{"compound": "Be2PdSe2S", "space_group": "P-4m2", "method": "DFT-r2SCAN", "elastic shear modulus [GPa]": 32, "E-modulus [GPa]": 87}
{"compound": "delafossite copper gallium oxide", "space_group": "R-3m", "method": "r²SCAN+U+rVV10", "elastic shear modulus [GPa]": 63, "E-modulus [GPa]": 168}
{"compound": "tribarium diantimonide", "space_group": "Fddd", "method": "DFT-HSE06", "calculated energy gap [eV]": 0.9}
{"compound": "PdAgAu2 (111)", "space_group": "P4/mmm", "method": "DFT-r2SCAN", "surface energy σ [J/m²]": 1.1}
{"compound": "Ag6SF2", "space_group": "P-31m", "method": "DFT-r2SCAN", "ΔHf [eV/atom]": -0.5}
{"compound": "LaB3O6", "space_group": "Pca21", "experimental value": "LaB3O6 (C2/c): density = 4.2 g/cm³ (single crystal, X-ray density, X-ray diffraction)", "method": "DFT-HSE06", "calculated minimum direct energy gap [eV]": 7.36, "calculated density [g/cm3]": 4.98, "decomposition energy ΔEd (compound minus competing phases) [meV/atom]": 11}
{"compound": "Hf2B2N", "space_group": "R-3m", "system": "species: N2", "method": "DFT-r2SCAN", "average N2 desorption energy for complete release [eV per molecule]": 7.67, "total mass fraction releasable as N2 [%]": 3.6}
{"compound": "Ti7MnFe16Si8", "space_group": "Fm-3m", "method": "DFT-r2SCAN", "calculated density [g/cm3]": 7.01, "decomposition energy ΔEd (compound minus competing phases) [meV/atom]": 20, "cohesive energy [eV/atom]": 5.10, "density of states at the Fermi level [per eV per atom]": 0.25}
{"compound": "Heusler ScNi2Sn", "space_group": "Fm-3m", "method": "Eliashberg theory (on r²SCAN's linear response, with PBEsol's spin-orbit correction)", "electronic heat capacity coefficient calculated with r2SCAN, after any correction for spin-orbit interaction [mJ/(mol K²)]": 7.65, "superconducting transition temperature from anisotropic Eliashberg theory in r2SCAN, including any correction for spin-orbit coupling [K]": 1.0, "λe-ph": 0.49, "Tc (isotropic Migdal–Eliashberg) [K]": 0.9, "r2SCAN London penetration depth λL in the clean limit, including any SOC correction [nm]": 61, "coherence length ξ of the defect-free superconductor from r2SCAN, with any correction for spin-orbit interaction [nm]": 432}
{"compound": "SnWO4", "space_group": "P-1", "experimental value": "SnWO4 (β, cubic, P213): band gap = 2.6 eV", "method": "DFT-HSE06", "calculated energy gap [eV]": 3.3}
{"compound": "GeSeS", "space_group": "Cc", "experimental value": "GeSeS (α): density = 4 g/cm³", "method": "DFT-r2SCAN", "calculated density [g/cm3]": 3.61, "decomposition energy ΔEd (compound minus competing phases) [meV/atom]": 10}
{"compound": "zinc blende magnesium selenide", "method": "r²SCAN+rVV10", "magnetization M [μ_B/atom]": 0.0}
{"compound": "CsLuZnF6", "space_group": "Pnma", "method": "PBE0", "calculated minimum direct energy gap [eV]": 8.20, "calculated density [g/cm3]": 5.38}
{"compound": "Ag2HgSiTe4", "space_group": "Pc", "system": "temperature: 600, bands: hse06, carriers: electrons, doping: 19", "method": "strained cells' levels (r²SCAN, without spin-orbit coupling)", "electron deformation potential [eV]": 5.8}
{"compound": "Ag2InAlTe4", "space_group": "I-4", "system": "temperature: 300", "method": "DFT-r2SCAN", "highest principal lattice thermal conductivity (LTC) at 300 K from an r2SCAN phonon BTE calculation [W/mK]": 1.60, "isotopically pure average lattice thermal conductivity at 300 K (r2SCAN, BTE) [W/mK]": 1.59, "four-phonon contribution to the total scattering rate of heat-carrying phonons at 300 K (BTE, r2SCAN) [%]": 26.1, "MFP below which phonons contribute 50% of κ_lat at 300 K (r²SCAN, BTE) [nm]": 100.2, "κph,a (300 K, r2SCAN BTE) [W/mK]": 1.60, "b-axis lattice thermal conductivity at 300 K from the Boltzmann transport equation with r2SCAN [W/mK]": 1.60}
{"compound": "Na2PbNiO4", "space_group": "P2/m", "system": "temperature: 300", "method": "r²SCAN+U", "four-phonon scattering fraction for heat-carrying modes at 300 K from the Boltzmann transport equation with r2SCAN+U [%]": 6.5, "phonon mean free path at 50% cumulative lattice thermal conductivity at 300 K (BTE, r2SCAN+U) [nm]": 20.8}
{"compound": "Tl2Zn3S4", "space_group": "Ibam", "method": "DFT-r2SCAN", "magnetization M [μ_B/atom]": 0.0}
{"compound": "ZnIn2HfN4", "space_group": "Pmn21", "method": "r²SCAN+rVV10", "calculated density [g/cm3]": 7.66, "decomposition energy ΔEd (compound minus competing phases) [meV/atom]": 57, "cohesive energy [eV/atom]": 4.74}
{"compound": "orthorhombic nickel germanide", "method": "r²SCAN, from the Fermi surface", "⟨ωp⟩ [eV]": 5.17}
{"compound": "SrMn(CO3)2", "space_group": "P-31c", "method": "HSE06, on the structure from r²SCAN+U, of the electrons alone, at long wavelengths", "refractive index": 1.648, "n_max − n_min": 0.171}
{"compound": "LiCo4InO8", "space_group": "F-43m", "system": "temperature: 300", "method": "Boltzmann equation in PET-MAD, on a structure that the potential relaxed and DFT didn't", "MLIP-BTE fraction of phonon thermal conductivity arising from intermode tunneling at 300 K [%]": 1.96, "fractional four-phonon scattering rate Γ4/Γ_tot of heat-carrying phonons at 300 K from the Boltzmann transport equation (BTE) using an ML interatomic potential [%]": 2.8, "MFP below which phonons contribute 50% of κ_lat at 300 K (ML potential, BTE) [nm]": 101.9, "aa component of the lattice thermal conductivity tensor at 300 K (phonon Boltzmann equation, ML interatomic potential) [W/mK]": 28.16, "MLIP-based phonon thermal conductivity in the b direction at 300 K from Boltzmann transport theory [W/mK]": 28.16, "lattice thermal conductivity along [001] at 300 K obtained by solving the BTE with MLIP force constants [W/mK]": 28.16}
{"compound": "MoAlGe", "space_group": "P3212", "method": "DFT-r2SCAN", "magnetization M [μ_B/atom]": 0.0}
{"compound": "RbSnBi (001)", "space_group": "Pnma", "method": "DFT-r2SCAN", "surface energy σ [J/m²]": 0.1}
{"compound": "Sr2AlSiBO7", "space_group": "P21", "method": "DFT-r2SCAN", "magnetization M [μ_B/atom]": 0.0}